Computed values

An O atom (neighbours Ga at 1.84 Å (which has 4 O), Ga at 1.93 Å (6 O), Ga at 1.93 Å (5 O); 3.26 Å from the defect) at an O vacancy (charge 0; the missing O was bonded to 1 In and 3 Ga; nearest metals Ga at 1.3 Å, In at 2.2 Å, Ga at 2.4 Å, Ga at 3.0 Å and In at 3.5 Å) in amorphous In-Ga-O with In:Ga = 1:5 was studied in LAK with a full core hole on r2SCAN geometries (remark: such values missed their lab check; a learned potential made the glass), where its change in oxygen K-edge X-ray absorption onset energy from that of the same atom without the defect equals -0.31 eV and its O K-edge XANES centroid shift (same atom, with defect minus without) equals 0.45 eV.
Within r2SCAN with a full core hole, an O atom (of a hydroxyl; neighbours Zn at 1.91 Å (which has 4 O), Ga at 2.03 Å (5 O); H at 0.974 Å; 0.97 Å from the defect) at interstitial H (charge +1; as a hydroxyl; nearest metals Zn at 2.4 Å, Zn at 2.5 Å, Ga at 2.6 Å, Zn at 2.7 Å and Ga at 3.0 Å) in amorphous Ga-Zn oxide (Ga:Zn = 2:1) (remark: such values missed their lab check; a learned potential made the glass; includes a lasting rearrangement of the glass) is found to have a change in oxygen K-edge X-ray absorption onset energy from that of the same atom without the defect of 1.30 eV and an O K-edge XANES centroid shift (same atom, with defect minus without) of 0.58 eV.
Within LAK with a full core hole on r2SCAN geometries, an O atom (of a hydroxyl; neighbours Zn at 2.01 Å (which has 4 O), In at 2.21 Å (6 O), In at 2.22 Å (6 O); H at 0.984 Å; 0.98 Å from the defect) at interstitial H (charge +1; as a hydroxyl; nearest metals Zn at 2.4 Å, Ga at 2.5 Å, In at 2.7 Å, In at 2.7 Å and In at 3.0 Å) in a-InGaZnO (In:Ga:Zn = 5:1:6) (remark: such values missed their lab check; a learned potential made the glass; includes a lasting rearrangement of the glass) is found to have a change in oxygen K-edge X-ray absorption onset energy from that of the same atom without the defect of 1.69 eV and an O K-edge XANES centroid shift (same atom, with defect minus without) of 1.04 eV.
Within r2SCAN with half a core hole, an O atom (neighbours Ga at 1.83 Å (which has 4 O), Zn at 1.97 Å (3 O), In at 2.13 Å (4 O); 2.75 Å from the defect) at an O vacancy (charge 0; the missing O was bonded to 2 In and 1 Zn; nearest metals In at 1.7 Å, In at 1.9 Å, Zn at 2.0 Å, Zn at 2.9 Å and Ga at 3.6 Å) in amorphous In-Ga-Zn oxide (In:Ga:Zn = 2:1:2) (remark: such values missed their lab check; a learned potential made the glass) is found to have a change in oxygen K-edge X-ray absorption onset energy from that of the same atom without the defect of -0.70 eV and an O K-edge XANES centroid shift (same atom, with defect minus without) of -0.26 eV.
An O atom (neighbours Ga at 1.80 Å (which has 4 O), Ga at 1.91 Å (5 O), In at 2.18 Å (5 O); 1.93 Å from the defect) at an O vacancy (charge +2; the missing O was bonded to 1 In, 2 Ga and 1 Zn; nearest metals Ga at 2.1 Å, In at 2.2 Å, Ga at 2.3 Å, Zn at 2.4 Å and Ga at 3.6 Å) in amorphous InGaZnO4 (cooled at 270 K/ps) was studied in r2SCAN with half a core hole (remark: such values missed their lab check; a learned potential made the glass), where its change in oxygen K-edge X-ray absorption onset energy from that of the same atom without the defect equals 0.02 eV and its O K-edge XANES centroid shift (same atom, with defect minus without) equals -0.86 eV.
Within r2SCAN with half a core hole, an O atom (neighbours Ga at 1.83 Å (which has 4 O), Zn at 2.04 Å (4 O), Zn at 2.08 Å (4 O), Zn at 2.23 Å (5 O); 3.88 Å from the defect) at an O vacancy (charge +2; the missing O was bonded to 4 Zn; nearest metals Zn at 1.6 Å, Zn at 1.9 Å, Zn at 2.2 Å, Zn at 2.5 Å and Zn at 3.1 Å) in amorphous Ga-Zn oxide (Ga:Zn = 1:5) (remark: such values missed their lab check; a learned potential made the glass; includes a lasting rearrangement of the glass) is found to have a change in oxygen K-edge X-ray absorption onset energy from that of the same atom without the defect of -0.42 eV and an O K-edge XANES centroid shift (same atom, with defect minus without) of -0.08 eV.
Within r2SCAN with a full core hole, an O atom (of a hydroxyl; neighbours In at 2.19 Å (which has 6 O), In at 2.23 Å (6 O), In at 2.40 Å (5 O); H at 0.980 Å; 0.98 Å from the defect) at interstitial H (charge +1; as a hydroxyl; nearest metals In at 2.6 Å, In at 2.6 Å, In at 2.9 Å, In at 3.2 Å and Ga at 3.4 Å) in amorphous In-Ga-O with In:Ga = 2:1 (remark: such values missed their lab check; a learned potential made the glass) is found to have a change in oxygen K-edge X-ray absorption onset energy from that of the same atom without the defect of 1.75 eV and an O K-edge XANES centroid shift (same atom, with defect minus without) of 0.50 eV.
Within r2SCAN with a full core hole, an O atom (neighbours In at 2.14 Å (which has 5 O), In at 2.18 Å (6 O), In at 2.18 Å (6 O), In at 2.37 Å (6 O); 3.35 Å from the defect) at an O vacancy (charge +2; the missing O was bonded to 2 In and 1 Zn; nearest metals Zn at 2.1 Å, In at 2.5 Å, In at 2.5 Å, Zn at 2.6 Å and In at 3.4 Å) in amorphous In-Zn oxide (In:Zn = 5:1) (remark: such values missed their lab check; a learned potential made the glass) is found to have a change in oxygen K-edge X-ray absorption onset energy from that of the same atom without the defect of -0.04 eV and an O K-edge XANES centroid shift (same atom, with defect minus without) of -0.19 eV.